Formula  Space group  Functional  Result
orthorhombic AlZnMg₆SbTe₇  Pma2, no. 28  DFT-HSE06  computed smallest direct band-gap energy Eg,dir 2.62 eV
tetragonal SnMgK₂Se₄  I4̄2m, no. 121  DFT-HSE06  computed smallest direct band-gap energy Eg,dir 2.99 eV
GaOF  Pmmn  DFT-HSE06  computed smallest direct band-gap energy Eg,dir 5.01 eV
orthorhombic Mg₂TeO₅  Cmcm, no. 63  DFT-HSE06  computed smallest direct band-gap energy Eg,dir 4.31 eV; computed band gap including spin-orbit coupling 4.32 eV; ρ 4.38 g/cm^3; formation energy ΔEcp relative to the most competing phases 32 meV/atom